At the r2SCAN, on the structure from r2SCAN, of the electrons alone level, cubic boron monoarsenide shows a refractive index in r2SCAN of 3.053 and a birefringence in r2SCAN of 0.000. Experimentally, it has a refractive index of 3.29 (zincblende, 298 K).